DFT results

the junction between CdS and Hg0.625Mg0.375S on a (001) InP substrate was studied in HSE06 + SOC, where its conduction band offset (Hg0.625Mg0.375S relative to CdS) equals -0.329 eV, its valence band offset (CdS relative to Hg0.625Mg0.375S) equals -0.239 eV, its calculated bandgap of CdS equals 2.09 eV and its calculated bandgap of Hg0.625Mg0.375S equals 1.52 eV. the junction between Al0.3125Ga0.6875As0.6875Sb0.3125 and Al0.3125Ga0.6875As on a (001) GaAs substrate was studied in HSE06 + SOC, where its conduction band offset (Al0.3125Ga0.6875As relative to Al0.3125Ga0.6875As0.6875Sb0.3125) equals -0.0953 eV, its valence band offset (Al0.3125Ga0.6875As0.6875Sb0.3125 relative to Al0.3125Ga0.6875As) equals 0.514 eV, its calculated bandgap of Al0.3125Ga0.6875As0.6875Sb0.3125 equals 1.30 eV and its calculated bandgap of Al0.3125Ga0.6875As equals 1.72 eV. the junction between In0.4375Al0.1875Ga0.375As and In0.9375Ga0.0625P on a (001) GaAs substrate was studied in HSE06 + SOC, where its conduction band offset (In0.9375Ga0.0625P relative to In0.4375Al0.1875Ga0.375As) equals -0.000887 eV, its valence band offset (In0.4375Al0.1875Ga0.375As relative to In0.9375Ga0.0625P) equals 0.382 eV, its calculated bandgap of In0.4375Al0.1875Ga0.375As equals 1.07 eV and its calculated bandgap of In0.9375Ga0.0625P equals 1.45 eV. Within a dielectric-dependent hybrid + SOC, the junction between β-Al1.25Ga0.75O3 and β-Al0.5Ga1.5O3 on a (−201) β-Al1.25Ga0.75O3 substrate is found to have a conduction band offset (β-Al0.5Ga1.5O3 relative to β-Al1.25Ga0.75O3) of -0.748 eV, a calculated bandgap of β-Al1.25Ga0.75O3 of 6.70 eV and a calculated bandgap of β-Al0.5Ga1.5O3 of 5.70 eV. β-AlGaO3/β-Al0.5Ga1.5O3 on β-AlGaO3(−201) was studied in a dielectric-dependent hybrid + SOC, where its conduction band offset (β-Al0.5Ga1.5O3 relative to β-AlGaO3) equals -0.518 eV, its calculated bandgap of β-AlGaO3 equals 6.33 eV and its calculated bandgap of β-Al0.5Ga1.5O3 equals 5.65 eV. Within HSE06 + SOC, the junction between In0.5Al0.5As and In0.5625Ga0.4375As on a (110) InP substrate is found to have a conduction band offset (In0.5625Ga0.4375As relative to In0.5Al0.5As) of -0.528 eV, a valence band offset (In0.5Al0.5As relative to In0.5625Ga0.4375As) of -0.284 eV, a calculated bandgap of In0.5Al0.5As of 1.42 eV and a calculated bandgap of In0.5625Ga0.4375As of 0.608 eV. Within HSE06 + SOC, AlAs0.75Sb0.25/In0.3125Al0.6875As on In0.4375Al0.5625P(110) is found to have a conduction band offset (In0.3125Al0.6875As relative to AlAs0.75Sb0.25) of 0.131 eV, a valence band offset (AlAs0.75Sb0.25 relative to In0.3125Al0.6875As) of 0.161 eV, a calculated bandgap of AlAs0.75Sb0.25 of 1.25 eV and a calculated bandgap of In0.3125Al0.6875As of 1.55 eV. the junction between In0.0625Ga0.9375As and AlAs0.25P0.75 on a (001) AlAs0.25P0.75 substrate was studied in HSE06 + SOC, where its conduction band offset (AlAs0.25P0.75 relative to In0.0625Ga0.9375As) equals -0.274 eV, its valence band offset (In0.0625Ga0.9375As relative to AlAs0.25P0.75) equals 1.10 eV, its calculated bandgap of In0.0625Ga0.9375As equals 1.29 eV and its calculated bandgap of AlAs0.25P0.75 equals 2.11 eV. Within HSE06 + SOC, the junction between Hg0.25Mg0.75S and Zn0.4375Cd0.5625S0.75Te0.25 on a (110) GaAs substrate is found to have a conduction band offset (Zn0.4375Cd0.5625S0.75Te0.25 relative to Hg0.25Mg0.75S) of -0.0327 eV, a valence band offset (Hg0.25Mg0.75S relative to Zn0.4375Cd0.5625S0.75Te0.25) of -1.16 eV, a calculated bandgap of Hg0.25Mg0.75S of 2.89 eV and a calculated bandgap of Zn0.4375Cd0.5625S0.75Te0.25 of 1.70 eV. Within HSE06 + SOC, In0.75Ga0.25As/In0.3125Al0.1875Ga0.5As0.4375P0.5625 on In0.375Al0.625As(001) is found to have a conduction band offset (In0.3125Al0.1875Ga0.5As0.4375P0.5625 relative to In0.75Ga0.25As) of 0.719 eV, a valence band offset (In0.75Ga0.25As relative to In0.3125Al0.1875Ga0.5As0.4375P0.5625) of 0.321 eV, a calculated bandgap of In0.75Ga0.25As of 0.460 eV and a calculated bandgap of In0.3125Al0.1875Ga0.5As0.4375P0.5625 of 1.50 eV. the junction between ZnO and Cd0.0625Zn0.9375O on a (0001) ZnO substrate was studied in HSE06 + SOC, where its conduction band offset (Cd0.0625Zn0.9375O relative to ZnO) equals -0.147 eV, its calculated bandgap of ZnO equals 2.47 eV and its calculated bandgap of Cd0.0625Zn0.9375O equals 2.29 eV. the junction between In0.875Al0.125As and InAs0.4375P0.5625 on a (001) In0.625Al0.375As substrate was studied in HSE06 + SOC, where its conduction band offset (InAs0.4375P0.5625 relative to In0.875Al0.125As) equals 0.0869 eV, its valence band offset (In0.875Al0.125As relative to InAs0.4375P0.5625) equals 0.205 eV, its calculated bandgap of In0.875Al0.125As equals 0.592 eV and its calculated bandgap of InAs0.4375P0.5625 equals 0.884 eV. Within HSE06 + SOC, In0.3125Al0.5Ga0.1875P/In0.125Al0.1875Ga0.6875As on GaAs(001) is found to have a conduction band offset (In0.125Al0.1875Ga0.6875As relative to In0.3125Al0.5Ga0.1875P) of -0.0291 eV, a valence band offset (In0.3125Al0.5Ga0.1875P relative to In0.125Al0.1875Ga0.6875As) of -0.656 eV, a calculated bandgap of In0.3125Al0.5Ga0.1875P of 2.07 eV and a calculated bandgap of In0.125Al0.1875Ga0.6875As of 1.38 eV. the junction between In0.0625Al0.5Ga0.4375As and In0.5625Al0.1875Ga0.25As0.8125P0.1875 on a (001) InP substrate was studied in HSE06 + SOC, where its conduction band offset (In0.5625Al0.1875Ga0.25As0.8125P0.1875 relative to In0.0625Al0.5Ga0.4375As) equals -0.428 eV, its valence band offset (In0.0625Al0.5Ga0.4375As relative to In0.5625Al0.1875Ga0.25As0.8125P0.1875) equals 0.0503 eV, its calculated bandgap of In0.0625Al0.5Ga0.4375As equals 1.40 eV and its calculated bandgap of In0.5625Al0.1875Ga0.25As0.8125P0.1875 equals 1.02 eV. Within HSE06 + SOC, MgS0.0625Se0.9375/Zn0.125Cd0.875S0.875Te0.125 on InP(001) is found to have a conduction band offset (Zn0.125Cd0.875S0.875Te0.125 relative to MgS0.0625Se0.9375) of -1.13 eV, a valence band offset (MgS0.0625Se0.9375 relative to Zn0.125Cd0.875S0.875Te0.125) of -0.714 eV, a calculated bandgap of MgS0.0625Se0.9375 of 3.54 eV and a calculated bandgap of Zn0.125Cd0.875S0.875Te0.125 of 1.70 eV. Within HSE06 + SOC, In0.3125Al0.6875P/AlAs0.1875P0.8125 on AlAs0.1875P0.8125(001) is found to have a conduction band offset (AlAs0.1875P0.8125 relative to In0.3125Al0.6875P) of -0.119 eV, a valence band offset (In0.3125Al0.6875P relative to AlAs0.1875P0.8125) of 0.170 eV, a calculated bandgap of In0.3125Al0.6875P of 2.09 eV and a calculated bandgap of AlAs0.1875P0.8125 of 2.15 eV. the junction between β-AlIn0.25Ga0.75O3 and β-Al1.25Ga0.75O3 on a (010) β-Al0.75In0.25GaO3 substrate was studied in a dielectric-dependent hybrid + SOC, where its conduction band offset (β-Al1.25Ga0.75O3 relative to β-AlIn0.25Ga0.75O3) equals 0.668 eV, its calculated bandgap of β-AlIn0.25Ga0.75O3 equals 5.75 eV and its calculated bandgap of β-Al1.25Ga0.75O3 equals 6.40 eV. Within HSE06 + SOC, the junction between AlSb and InAs0.3125Sb0.6875 on a (001) In0.3125Ga0.6875Sb substrate (remark: a layer has next to no gap) is found to have a conduction band offset (InAs0.3125Sb0.6875 relative to AlSb) of -1.08 eV, a valence band offset (AlSb relative to InAs0.3125Sb0.6875) of -0.387 eV and a calculated bandgap of AlSb of 1.41 eV. Within HSE06 + SOC, GaAs0.9375Sb0.0625/Ge on GaAs0.875Sb0.125(110) (remark: this method failed a lab check: barrier for electrons) is found to have a conduction band offset (Ge relative to GaAs0.9375Sb0.0625) of 0.0121 eV. Within HSE06 + SOC, the junction between In0.0625Al0.5625Ga0.375As and AlAs on a (001) GaAs substrate is found to have a conduction band offset (AlAs relative to In0.0625Al0.5625Ga0.375As) of -0.228 eV, a valence band offset (In0.0625Al0.5625Ga0.375As relative to AlAs) of 0.285 eV, a calculated bandgap of In0.0625Al0.5625Ga0.375As of 1.92 eV and a calculated bandgap of AlAs of 1.97 eV. Within HSE06 + SOC, the junction between In0.3125Ga0.6875As and GaAs0.8125P0.1875 on a (001) GaAs substrate is found to have a conduction band offset (GaAs0.8125P0.1875 relative to In0.3125Ga0.6875As) of 0.391 eV, a valence band offset (In0.3125Ga0.6875As relative to GaAs0.8125P0.1875) of 0.190 eV, a calculated bandgap of In0.3125Ga0.6875As of 0.878 eV and a calculated bandgap of GaAs0.8125P0.1875 of 1.46 eV. Within a dielectric-dependent hybrid + SOC, the junction between β-Al0.75Ga1.25O3 and β-Al1.25Ga0.75O3 on a (001) β-Al0.75Ga1.25O3 substrate is found to have a conduction band offset (β-Al1.25Ga0.75O3 relative to β-Al0.75Ga1.25O3) of 0.481 eV, a calculated bandgap of β-Al0.75Ga1.25O3 of 5.94 eV and a calculated bandgap of β-Al1.25Ga0.75O3 of 6.57 eV. Within HSE06 + SOC, the junction between InP and In0.8125Ga0.1875As on a (001) InP substrate is found to have a conduction band offset (In0.8125Ga0.1875As relative to InP) of -0.429 eV, a valence band offset (InP relative to In0.8125Ga0.1875As) of -0.534 eV, a calculated bandgap of InP of 1.38 eV and a calculated bandgap of In0.8125Ga0.1875As of 0.421 eV. GaAs/Al0.125Ga0.875As0.5625Sb0.4375 on GaAs(001) was studied in HSE06 + SOC, where its conduction band offset (Al0.125Ga0.875As0.5625Sb0.4375 relative to GaAs) equals 0.234 eV, its valence band offset (GaAs relative to Al0.125Ga0.875As0.5625Sb0.4375) equals -0.534 eV, its calculated bandgap of GaAs equals 1.30 eV and its calculated bandgap of Al0.125Ga0.875As0.5625Sb0.4375 equals 1.00 eV.